Simulation summary

Within rev-vdW-DF2, the band of the symmetric N-H stretch of NH2 bonded to Si (one mode per cell) at the reacting site before the step N-MoF5* + NH3 → N-MoF4(NH2)* + HF (earlier: MoF6 binds at N-H and loses F as HF; one surface proton had also moved) on β-Si$_3$N$_4$(0001) surface terminated with 6.0 NH$_2$ and 6.0 NH per nm² (1.5 nm² supercell) is found to have an average length of the stretching bonds of 1.021 Å.
The band of the O-H stretch of OH bonded to Hf (the 3rd highest in wavenumber of 3 such; one mode per cell) at the reacting site before the step Hf-O-H* + SiH3(NiPr2) → Hf-O-SiH3* + HNiPr2 (earlier: HfCl4 binds at O-H and loses Cl as HCl, then H2O replaces the grafted group's Cl with OH, releasing HCl (three times)) on α-cristobalite SiO$_2$(101) surface with 4.9 single silanol groups per nm² (1.6 nm² supercell) was studied in rev-vdW-DF2, where its average length of the stretching bonds equals 0.973 Å.
Within r²SCAN+rVV10, the band of the Hf-N stretch of N bonded to two C and Hf (mixed with the rock of CH3 bonded to N; 2 modes per cell) at the reacting site after the step Si-H* + HfCp(NMe2)3 → Si-Hf(C5H5)(NMe2)2* + HNMe2 on Si(100)-(2×1), with one H on each dimer atom (1.2 nm² cell) (remark: the product may have lower forms) is found to have an average length of the stretching bonds of 2.017 Å, a Cartesian interatomic force constant along the bond of 18.5 eV/Å² and a contrib. of named motion to band of 45 %.
Within r²SCAN+rVV10, the band of the Hf-Cl stretch of Cl bonded to Hf (2 modes per cell) at the reacting site after the step O-H* + HfCl4 → O-HfCl3* + HCl on hydroxylated (001) surface of monoclinic HfO$_2$ with 7.6 bridging OH groups per nm² (1.1 nm² supercell) (remark: the product may have lower forms) is found to have an average length of the stretching bonds of 2.394 Å, a Cartesian interatomic force constant along the bond of 9.3 eV/Å² and a contrib. of named motion to band of 76 %.